As4 Ca3 Cd2 Cu2 (space group #164), (11-20) biaxial strain, ε = -1.5% by PET-MAD-S 1.6+D3(BJ) (machine-learned potential) -> average volume per atom 21 Å^3/atom
Al3 Rh1 (space group #63) by PBEsol -> intrinsic resistivity at 300 K 13 μΩ·cm
ordered Rb0.5K0.5SbF4 (space group #5) by PET-MAD-S 1.6 (machine-learned potential) -> VRH shear modulus G 9.15 GPa, polycrystalline Young's modulus (Hill) 23.98 GPa, ν_VRH 0.311, longitudinal acoustic velocity (polycrystalline average) 2.929 km s⁻¹, polycrystalline transverse sound velocity 1.535 km s⁻¹, θD^el 193.1 K
C1 Hf1 Ti2 (space group #194), same cell size and shape as Ti2AlC by OFR2 -> electronic density of states near the Fermi level (within about 0.2 eV) 0.590 states/eV per atom
TiTaPtAl5 (space group Pmm2) by r2SCAN -> intrinsic resistivity at 300 K 26 μΩ·cm
SrZnWO5 (space group C2/c) by PBEsol (remark: doubtful) -> average electron effective mass 1.51 mₑ
omega-phase Nb, uniaxial [1-100] strain of +3% by HSE06 -> electronic density of states near the Fermi level (within about 0.2 eV) 0.860 states/eV per atom, ⟨vF⟩ 5.384 10⁵ m/s, strain energy per atom 10.29 meV per atom, σ (uniaxial, tension positive) 5.684 GPa
ordered AgBa0.5Sr0.5Sb (space group #115) by PBEsol -> average electron effective mass 0.07 mₑ